{"formula": "monoclinic AgI₂Cl", "sg": "No. 8", "xc": "r2SCAN+rVV10", "theoretical direct band gap [eV]": 1.06}
{"formula": "orthorhombic NaCr₂O₄", "sg": "No. 62", "xc": "r2SCAN", "E_form [eV/atom]": -2.28}
{"formula": "cubic PuCoH₈", "sg": "No. 225", "xc": "r2SCAN", "largest atom-resolved magnetic moment [Bohr magnetons]": 4.95, "volume magnetization μ_0M [T]": 0.00, "absolute value of the spin polarization at E_F [%]": 0.0, "FM stabilisation energy against the most favourable competing order [meV per magnetic atom]": -62.3}
{"formula": "CaHgF4", "sg": "I41/amd", "xc": "r2SCAN+rVV10", "rigidity modulus [GPa]": 31, "Young's modulus of elasticity [GPa]": 85}
{"formula": "orthorhombic KCuS", "sg": "No. 62", "xc": "PBE", "E_form [eV/atom]": -0.77}
{"formula": "LiGdO2", "sg": "C2/m", "xc": "r2SCAN", "magnetic moment per atom [μB/atom]": 0.00}
{"formula": "monoclinic Cs₅Ni₂Cl₉", "sg": "No. 12", "xc": "r2SCAN+U", "E_form [eV/atom]": -1.79}
{"formula": "orthorhombic Li₅Cu₂O₄(O₂)₂", "sg": "No. 38", "xc": "PBE", "largest atom-resolved magnetic moment [Bohr magnetons]": 0.38, "volume magnetization μ_0M [T]": 0.05, "absolute value of the spin polarization at E_F [%]": 74, "FM stabilisation energy against the most favourable competing order [meV per magnetic atom]": 22.4}
{"formula": "cubic RbBaCoH₆", "sg": "No. 216", "xc": "r2SCAN", "magnetic moment per atom [μB/atom]": 0.00}
{"formula": "orthorhombic RbLiMnO₂", "sg": "No. 38", "case": "start: HSE06", "xc": "spin-polarised G0W0@HSE06 (with PBE+U's spin-orbit coupling added)", "G0W0(HSE06) quasiparticle gap including SOC [eV]": 2.62, "CBM spin splitting (G0W0+SOC, HSE06 starting point) [eV]": 0.00, "energy of the lowest unoccupied d state above the CBM (G0W0 on HSE06, with SOC) [eV]": 1.81}
{"formula": "EuGe2-type CaSi₂", "xc": "r2SCAN", "ρ [g/cc]": 2.49, "E_hull (compound itself excluded from the hull) [meV/atom]": 20, "cohesive energy E_c [eV/atom]": 4.22, "D(E_F) [per eV per atom]": 0.16, "lab value": "CaSi2 (C12, R-3m): density = 2.5 g/cm³"}
{"formula": "monoclinic ThI₂Cl₂", "sg": "No. 12", "xc": "r2SCAN+rVV10", "magnetic moment per atom [μB/atom]": 0.00}